Within a collision-limit estimate on ωB97M-V//PBE0-D3(BJ), the gas-phase reaction TaCl(NMe2)4 → Ta(NMe2)4 + Cl (remark: not checked against measurements) is found to have a log10 of an upper bound on the high-pressure rate constant in s⁻¹ at 200 °C of -28.8, a log10 of an upper bound on the high-pressure rate constant in s⁻¹ at 300 °C of -20.8 and a log10 of an upper bound on the high-pressure rate constant in s⁻¹ at 400 °C of -15.3.

Within a collision-limit estimate on r²SCAN-D4//PBE0-D3(BJ), the gas-phase reaction [ZnCl(OH)]2 → 2 ZnCl(OH) (remark: not checked against measurements) is found to have a log10 of an upper bound on the high-pressure rate constant in s⁻¹ at 200 °C of -0.3, a log10 of an upper bound on the high-pressure rate constant in s⁻¹ at 300 °C of 3.0 and a log10 of an upper bound on the high-pressure rate constant in s⁻¹ at 400 °C of 5.2.

the gas-phase reaction Sb(nPr)Cl2 → SbCl2 + nPr was studied in a collision-limit estimate on CCSD(T)//PBE0-D3(BJ) (remark: not checked against measurements), where its log10 of an upper bound on the high-pressure rate constant in s⁻¹ at 200 °C equals -7.0, its log10 of an upper bound on the high-pressure rate constant in s⁻¹ at 300 °C equals -2.3 and its log10 of an upper bound on the high-pressure rate constant in s⁻¹ at 400 °C equals 0.9.

Within a collision-limit estimate on ωB97M(2)//PBE0-D3(BJ), the gas-phase reaction ZrFCl3 → ZrCl3 + F (remark: not checked against measurements) is found to have a log10 of an upper bound on the high-pressure rate constant in s⁻¹ at 200 °C of -52.4, a log10 of an upper bound on the high-pressure rate constant in s⁻¹ at 300 °C of -40.3 and a log10 of an upper bound on the high-pressure rate constant in s⁻¹ at 400 °C of -31.9.

Within a collision-limit estimate on CCSD(T)//PBE0-D3(BJ), the gas-phase reaction [GaH2(NMe2)]2 → 2 GaH2(NMe2) (remark: not checked against measurements) is found to have a log10 of an upper bound on the high-pressure rate constant in s⁻¹ at 200 °C of -2.2, a log10 of an upper bound on the high-pressure rate constant in s⁻¹ at 300 °C of 1.5 and a log10 of an upper bound on the high-pressure rate constant in s⁻¹ at 400 °C of 4.1.

Within a collision-limit estimate on ωB97M-V//PBE0-D3(BJ), the gas-phase reaction AlMe2Ph → AlMe2 + Ph (remark: not checked against measurements) is found to have a log10 of an upper bound on the high-pressure rate constant in s⁻¹ at 200 °C of -25.5, a log10 of an upper bound on the high-pressure rate constant in s⁻¹ at 300 °C of -17.7 and a log10 of an upper bound on the high-pressure rate constant in s⁻¹ at 400 °C of -12.3.

Within a collision-limit estimate on r²SCAN-D4//PBE0-D3(BJ), the gas-phase reaction Lu(OMe)3 → Lu(OMe)2 + OMe (remark: not checked against measurements) is found to have a log10 of an upper bound on the high-pressure rate constant in s⁻¹ at 200 °C of -29.0, a log10 of an upper bound on the high-pressure rate constant in s⁻¹ at 300 °C of -20.8 and a log10 of an upper bound on the high-pressure rate constant in s⁻¹ at 400 °C of -15.1.

the gas-phase reaction GaMe2(NHiPr) → GaMe2 + NHiPr was studied in a collision-limit estimate on ωB97M-V//PBE0-D3(BJ) (remark: not checked against measurements), where its log10 of an upper bound on the high-pressure rate constant in s⁻¹ at 200 °C equals -20.2, its log10 of an upper bound on the high-pressure rate constant in s⁻¹ at 300 °C equals -13.2 and its log10 of an upper bound on the high-pressure rate constant in s⁻¹ at 400 °C equals -8.2.

Within a collision-limit estimate on CCSD(T)//PBE0-D3(BJ), the gas-phase reaction SnCl3(NMe2) → SnCl2(NMe2) + Cl (remark: not checked against measurements) is found to have a log10 of an upper bound on the high-pressure rate constant in s⁻¹ at 200 °C of -17.9, a log10 of an upper bound on the high-pressure rate constant in s⁻¹ at 300 °C of -11.7 and a log10 of an upper bound on the high-pressure rate constant in s⁻¹ at 400 °C of -7.3.

Within a collision-limit estimate on r²SCAN-D4//PBE0-D3(BJ), the gas-phase reaction InMe3(NCMe) → InMe3 + MeCN (NCMe: acetonitrile) (remark: not checked against measurements) is found to have a log10 of an upper bound on the high-pressure rate constant in s⁻¹ at 200 °C of 12.0 and a log10 of an upper bound on the high-pressure rate constant in s⁻¹ at 300 °C of 12.9.

the gas-phase reaction CrO → Cr + O was studied in a collision-limit estimate on r²SCAN-D4//PBE0-D3(BJ) (remark: not checked against measurements), where its log10 of an upper bound on the high-pressure rate constant in s⁻¹ at 200 °C equals -35.0, its log10 of an upper bound on the high-pressure rate constant in s⁻¹ at 300 °C equals -26.2 and its log10 of an upper bound on the high-pressure rate constant in s⁻¹ at 400 °C equals -20.1.

Within a collision-limit estimate on ωB97M-V//PBE0-D3(BJ), the gas-phase reaction Sb(iPr)Cl2 → SbCl2 + iPr (remark: not checked against measurements) is found to have a log10 of an upper bound on the high-pressure rate constant in s⁻¹ at 200 °C of -4.9, a log10 of an upper bound on the high-pressure rate constant in s⁻¹ at 300 °C of -0.7 and a log10 of an upper bound on the high-pressure rate constant in s⁻¹ at 400 °C of 2.3.

the gas-phase reaction LaCp2(hmds) → LaCp2 + hmds (hmds: bis(trimethylsilyl)amido) was studied in a collision-limit estimate on r²SCAN-D4//PBE0-D3(BJ) (remark: not checked against measurements), where its log10 of an upper bound on the high-pressure rate constant in s⁻¹ at 200 °C equals -27.6, its log10 of an upper bound on the high-pressure rate constant in s⁻¹ at 300 °C equals -19.1 and its log10 of an upper bound on the high-pressure rate constant in s⁻¹ at 400 °C equals -13.1.

the gas-phase reaction Hf(OH)3 → Hf(OH)2 + OH was studied in a collision-limit estimate on r²SCAN-D4//PBE0-D3(BJ) (remark: not checked against measurements), where its log10 of an upper bound on the high-pressure rate constant in s⁻¹ at 200 °C equals -43.2, its log10 of an upper bound on the high-pressure rate constant in s⁻¹ at 300 °C equals -32.8 and its log10 of an upper bound on the high-pressure rate constant in s⁻¹ at 400 °C equals -25.6.

Within a collision-limit estimate on PBE0-D3(BJ), the gas-phase reaction TaF5 → TaF4 + F (remark: not checked against measurements) is found to have a log10 of an upper bound on the high-pressure rate constant in s⁻¹ at 200 °C of -44.6, a log10 of an upper bound on the high-pressure rate constant in s⁻¹ at 300 °C of -33.7 and a log10 of an upper bound on the high-pressure rate constant in s⁻¹ at 400 °C of -26.0.

Within a collision-limit estimate on r²SCAN-D4//PBE0-D3(BJ), the gas-phase reaction ZrPh(OMe)3 → Zr(OMe)3 + Ph (remark: not checked against measurements) is found to have a log10 of an upper bound on the high-pressure rate constant in s⁻¹ at 200 °C of -15.1, a log10 of an upper bound on the high-pressure rate constant in s⁻¹ at 300 °C of -9.1 and a log10 of an upper bound on the high-pressure rate constant in s⁻¹ at 400 °C of -4.8.

the gas-phase reaction SbMe2(OEt) → SbMe2 + OEt was studied in a collision-limit estimate on r²SCAN-D4//PBE0-D3(BJ) (remark: not checked against measurements), where its log10 of an upper bound on the high-pressure rate constant in s⁻¹ at 200 °C equals -10.4, its log10 of an upper bound on the high-pressure rate constant in s⁻¹ at 300 °C equals -5.2 and its log10 of an upper bound on the high-pressure rate constant in s⁻¹ at 400 °C equals -1.5.

Within a collision-limit estimate on ωB97M-V//PBE0-D3(BJ), the gas-phase reaction [Pb(NMe2)2]2 → 2 Pb(NMe2)2 (remark: not checked against measurements) is found to have a log10 of an upper bound on the high-pressure rate constant in s⁻¹ at 200 °C of 3.8, a log10 of an upper bound on the high-pressure rate constant in s⁻¹ at 300 °C of 6.7 and a log10 of an upper bound on the high-pressure rate constant in s⁻¹ at 400 °C of 8.7.

the gas-phase reaction SnMe3(Me-amd) → SnMe3 + Me-amd (Me-amd: N,N'-dimethylacetamidinato) was studied in a collision-limit estimate on ωB97M-V//PBE0-D3(BJ) (remark: not checked against measurements), where its log10 of an upper bound on the high-pressure rate constant in s⁻¹ at 200 °C equals -14.0, its log10 of an upper bound on the high-pressure rate constant in s⁻¹ at 300 °C equals -8.1 and its log10 of an upper bound on the high-pressure rate constant in s⁻¹ at 400 °C equals -4.0.

the gas-phase reaction SiCpH3 → SiCpH2 + H was studied in a collision-limit estimate on PBE0-D3(BJ) (remark: not checked against measurements), where its log10 of an upper bound on the high-pressure rate constant in s⁻¹ at 200 °C equals -22.9, its log10 of an upper bound on the high-pressure rate constant in s⁻¹ at 300 °C equals -15.9 and its log10 of an upper bound on the high-pressure rate constant in s⁻¹ at 400 °C equals -11.0.

Within a collision-limit estimate on ωB97M-V//PBE0-D3(BJ), the gas-phase reaction CoCl2(CO) → CoCl2 + CO (remark: not checked against measurements; a ground state's spin is unsure; at the collision or kT/h limit) is found to have a log10 of an upper bound on the high-pressure rate constant in s⁻¹ at 300 °C of 13.1 and a log10 of an upper bound on the high-pressure rate constant in s⁻¹ at 400 °C of 13.1.

Within a collision-limit estimate on ωB97M-V//PBE0-D3(BJ), the gas-phase reaction ZrF4(NH3) → ZrF4 + NH3 (remark: not checked against measurements) is found to have a log10 of an upper bound on the high-pressure rate constant in s⁻¹ at 200 °C of 6.4, a log10 of an upper bound on the high-pressure rate constant in s⁻¹ at 300 °C of 8.2 and a log10 of an upper bound on the high-pressure rate constant in s⁻¹ at 400 °C of 9.4.

the gas-phase reaction Rh(hfac)(C2H4)2 → Rh(C2H4)2 + hfac (hfac: hexafluoroacetylacetonato) was studied in a collision-limit estimate on PBE0-D3(BJ) (remark: not checked against measurements), where its log10 of an upper bound on the high-pressure rate constant in s⁻¹ at 200 °C equals -21.1, its log10 of an upper bound on the high-pressure rate constant in s⁻¹ at 300 °C equals -13.7 and its log10 of an upper bound on the high-pressure rate constant in s⁻¹ at 400 °C equals -8.4.

Within a collision-limit estimate on r²SCAN-D4//PBE0-D3(BJ), the gas-phase reaction Fe(CO)4(OH2) → Fe(CO)4 + H2O (remark: not checked against measurements; a ground state's spin is unsure) is found to have a log10 of an upper bound on the high-pressure rate constant in s⁻¹ at 200 °C of 12.4.